{"compound": "bare monoclinic-phase HfO2 (001) substrate", "system": "surface Hf atom (bonded to 5 O, and to Cl of the adsorbate; 0.9 Å below the adsorbate-free surface's top heavy atom; Hf-O 1.93 to 2.18 Å, Hf-adsorbate Cl 2.79 Å) beside reacted Si2Cl6 (split into Cl4Si2 (on O) and 2 × Cl (on Hf)), areal coverage of 0.95 per square nanometer", "method": "r2SCAN ΔSCF on r2SCAN+rVV10 geometries", "remark": "its lab check passed, but had no case like this; the surface is metastable, as it has a lower form; other products may be lower; less sure for a transition metal in a compound", "core-level Hf 4f7/2 binding-energy shift (relative to the substrate's own line) [eV]": 0.18, "initial-state part of the Hf 4f7/2 shift (relative to the substrate's own line) [eV]": 0.10, "final-state (screening) part of the Hf 4f7/2 shift (relative to the substrate's own line) [eV]": 0.08}